First-principles data

compound, symmetry, case, functional, Bader charge on P for defect charge state q = -1 [e]
Zn4SeS3, P-43m, "point defect P_S, an ordered alloy", DFT-r2SCAN, -0.93